Calculations on Tl2Cd2CuO6 (I4/mmm) with SevenNet-l3i5 (machine-learned potential) yield a lowest zone-center optical phonon frequency (negative if imaginary) of -133.0 cm⁻¹.